First-principles data

Formula & Space group & System & Method & Remark & Result \\
\hline
Rb3Ga2As2 & Immm & - & vdW-DF-cx & - & volume 32 Å³/atom \\
NaMg3H2As3O12 & No. 15 & - & r2SCANh & - & formation energy -2.0 eV/atom \\
zirconium aluminum germanide Zr4AlGe & No. 97 & (112) face & DFT (r2SCAN) & - & surface energy 1.9 J/m2 \\
scheelite-type Mo2CeNaO8 & No. 82 & - & r2SCAN+U & - & lowest optical vibration 99 cm⁻¹ \\
LuO2H & No. 11 & - & hybrid DFT (HSE06) & - & theoretical least direct gap 5.58 eV; density 8.25 g/cm³; energy above competing phases -2 meV/atom \\
titanium niobium carbide TiNb3C4 & No. 65 & - & DFT (r2SCAN) & - & density 7.08 g/cm³; energy above competing phases 1 meV/atom; cohesive energy 7.55 eV/atom; states at Fermi level 0.36 per eV per atom \\
CdH4P2O4 & No. 15 & - & r2SCAN+D4 & - & static dielectric constant 6 \\
lutetium zinc selenide Lu2ZnSe4 & No. 227 & - & DFT (r2SCAN) & - & lattice thermal conductivity in its best direction at 300 K by the Boltzmann equation in r2SCAN 4.19 W/(m K) \\
Zn3BeO4 & I-42m & temperature: 300 & hybrid DFT (HSE06) & - & lattice thermal conductivity along c at 300 K by the Boltzmann equation in HSE06 23.63 W/(m K) \\
HgBeSi2N4 & I-4 & (121) surface & DFT (r2SCAN) & may be polar & surface energy 1.8 J/m2 \\
wilkmanite (Ni3Se4) & No. 12 & - & r2SCAN, from the Fermi surface & - & mean plasma frequency 3.32 eV \\
hafnium zirconium nitride Hf5ZrN3 & No. 12 & - & DFT (r2SCAN) & - & root-mean-square Fermi velocity 4.84 10⁵ m/s; plasma frequency along a 4.18 eV; plasma frequency along b 3.06 eV; plasma frequency along c 3.57 eV \\